DFT results

Mn₂NiAl₃ intermetallic [P4/mmm] by PBEsol -> ΔHf -0.39 eV per atom
Ge4P5N3 [R3], on the lattice of Sn4P5N3 by LDA -> DOS near EF (about ±0.4 eV) 0.314 states/eV per atom
Mg3 S2 Se1 [Cc] by PBEsol -> ΔHf -1.34 eV per atom
TiRh₂Al intermetallic [Fm3̄m], lattice fixed to that of TiCo₂Al by LDA -> theoretical electronic band gap 0.00 eV
Bi3 Sb1 Se1 Te5 [Pm], +1% (001) biaxial strain by r²SCAN+D3(BJ) -> theoretical electronic band gap 0.39 eV
stannite Cu₂HgSnTe₄, +2.4% uniaxial strain parallel to [001] by HSE12s -> theoretical direct band gap 0.410 eV
H8 N2 Si2 [P2₁/c] by rVV10 -> theoretical electronic band gap 2.66 eV
In2SbAs [P-6m2] by HSE06 -> DOS near EF (about ±0.4 eV) 0.345 states/eV per atom
Pt8SeS7 [P1], +1.6% uniaxial strain along [010] by HSE06 -> theoretical electronic band gap 1.17 eV
barium calcium aluminum oxide (BaCaAl₂O₅) [Cm] by r2SCAN -> reflectivity at 589 nm 9.867 %, refractive index n (λ = 589 nm) 1.916, k at 589 nm 0.000, refractive index n (λ = 193 nm) 2.257, k at 193 nm 0.217
MnCo₈Pt₂Pd intermetallic [Amm2] by MACE-MPA-0 (machine-learned potential) (remark: without LO-TO splitting) -> highest phonon wavenumber at q = 0 (without LO–TO splitting) 228 cm⁻¹
barium uranium chromium oxide (Ba₂UCrO₆) [P4/mmm], P4/mmm site ordering, fraction of unlike pairs = 67% by HSE06 -> net magnetic moment μ 0.40 μB per atom